Simulation summary

compound & symmetry & method & electron band mass [m0] \\
\hline
monoclinic Ca4AsBr5 & C2/m & r2SCAN+rVV10 & 0.54 \\
Sn2GeI6 & P-31m & r2SCAN+rVV10 & 0.35 \\
tetragonal YOCl & P4/nmm & r2SCAN meta-GGA & 0.55 \\
rhombohedral CuFe2S4 & R3m & r2SCAN meta-GGA & 2.70 \\
C9H12BrN3O4S & P-1 & r2SCAN+rVV10 & 18.00 \\
LiUSn2S5 & Cmc21 & r2SCAN+rVV10 & 13.00 \\
tetragonal CoGaAlO4 & P41 & r2SCAN+U & 0.36 \\
monoclinic La2MoO6 & C2/c & r2SCAN meta-GGA & 8.80 \\
monoclinic Na2Pb3Te4 & C2/m & r2SCAN+rVV10 & 0.52 \\
trigonal BaPt(AsO4)2 & P-3 & r2SCAN meta-GGA & 3.50 \\
monoclinic Pb2As3O6Br & P21/m & r2SCAN meta-GGA & 1.00 \\
MgPu2I6 & C2/m & r2SCAN+rVV10 & 9.10 \\
monoclinic CoTaO4 & P2/c & r2SCAN+U & 2.00 \\
tetragonal CdNi2F6 & P42/mnm & r2SCAN+U & 0.50 \\
rhombohedral Rb2TlScBr6 & R-3 & r2SCAN+rVV10 & 2.30 \\
BaMg5As4 & P-3m1 & r2SCAN meta-GGA & 0.48 \\
monoclinic RbK3Sb2O5 & Cm & r2SCAN meta-GGA & 1.60 \\
VCl5 & P-1 & r2SCAN+rVV10 & 12.00 \\
monoclinic PtRuO4 & P21/c & r2SCAN meta-GGA & 0.79 \\
triclinic C14H10Cl2O2 & P-1 & r2SCAN+rVV10 & 3.70 \\
triclinic C16H20AuN4NaO4S6 & P-1 & r2SCAN+rVV10 & 1.90 \\
orthorhombic Rb2LiCaBr5 & Cmc21 & r2SCAN+rVV10 & 0.88 \\
rhombohedral NbHSeS & R3m & r2SCAN+rVV10 & 0.70 \\
Sr5V3O13 & P63/m & r2SCAN meta-GGA & 20.00 \\
rhombohedral Sr2AuAs & R-3m & r2SCAN+rVV10 & 0.26 \\
rhombohedral YCuTeS & R-3m & r2SCAN meta-GGA & 0.70 \\
triclinic ZnInGaTe2S2 & P1 & r2SCAN+rVV10 & 0.20 \\
CdBeS2 & I-42d & r2SCAN meta-GGA & 0.30 \\
trigonal LaGdCu2O4 & P-3m1 & r2SCAN meta-GGA & 1.20 \\
Ni2O(BO3) & Pnma & r2SCAN+U & 3.10 \\
monoclinic Sr2Pt(OH)8 & P21/c & r2SCAN meta-GGA & 2.70 \\
monoclinic ThVO4Cl & C2/m & r2SCAN meta-GGA & 3.30 \\